Calculated properties

Task: estimate the r²SCAN+SOC result for Zn replacing Pt (site 1 of 3) in Ba2Ga3Pt4Sb in C222 (1 in 12) (remark: doubtful: it includes the strain energy of another functional's geometry).
Answer: substitutional energy 1.1 eV

Q: What does r²SCAN give for Pb replacing Ga in Ga2OTi3 in P4132 (1 in 8)?
A: The substitutional energy is 2.2 eV.

Task: estimate the r²SCAN result for Sn replacing Al (site 2 of 4) in Al4As5In2Sb in P3m1 (1 in 16).
Answer: substitutional energy 1.7 eV

Q: What does r²SCAN give for P replacing As in As2BaNbNi in I-4m2 (1 in 10)?
A: The substitutional energy is -0.4 eV.

Task: estimate the GGA-PBEsol result for In substituting for Si (next to 8 Mn and 6 Si) in Mn3Si4 in I4/mmm (1 in 20).
Answer: substitutional energy 2.5 eV

Task: estimate the HSE result for Hf replacing Ba in Ba2Nb5O9 in P4/mmm (1 in 4).
Answer: substitutional energy 5.1 eV

Q: What does GGA-PBEsol give for Mg substituting for Ga in Nb2GaC MAX phase in P63/mmc (1 in 8)?
A: The substitutional energy is 1.1 eV.

Q: What does MACE-MPA-0 (machine-learned potential) give for Bi substituting for Si in Ir3Si in I4/mcm (1 in 8)?
A: The substitutional energy is 3.8 eV.

Q: What does optB88-vdW give for Mn replacing Ta in tantalum disulfide in R-3m (1 in 8) (remark: doubtful: it includes the strain energy of another functional's geometry)?
A: The substitutional energy is 1.6 eV.

Task: estimate the HSE result for Lu replacing Sr in AsCuSr in I41md (1 in 10).
Answer: substitutional energy 0.5 eV

Task: estimate the LDA result for N replacing C in γ-molybdenum monocarbide (1 in 18) (remark: doubtful: it includes the strain energy of another functional's geometry).
Answer: substitutional energy -2.0 eV

Q: What does TM give for Mo substituting for Cu in stannite Cu2HgSnSe4 in I-42m (1 in 8) (remark: doubtful: it includes the strain energy of another functional's geometry)?
A: The substitutional energy is 2.3 eV.

Q: What does LDA give for B replacing Al (site 2 of 4) in Al4GaIn3P8 in P3m1 (1 in 12) (remark: doubtful: it includes the strain energy of another functional's geometry)?
A: The substitutional energy is 2.0 eV.

Task: estimate the PET-OMAD-S (machine-learned potential) result for Ag replacing Cu in Al3Cu2PdZr3 in P-62m (1 in 12).
Answer: substitutional energy 0.5 eV

Task: estimate the r²SCAN result for Ag substituting for Mg (site 1 of 2) in MgHgS2 in P1 (1 in 8).
Answer: substitutional energy 4.0 eV

Task: estimate the LDA result for Bi replacing Te (site 2 of 2) in HTaTe2 in R3m (1 in 32) (remark: doubtful: it includes the strain energy of another functional's geometry).
Answer: substitutional energy 1.7 eV